Computed values

Q: What does r2SCAN+rVV10 give for CF3 on clean Ir(111) (coverage 0.98 per nm², intact)?
A: The closest bonding distance of adsorbate C to surface Ir is 2.06 Å and the largest adsorption-induced change in C-F bond length is 0.040 Å.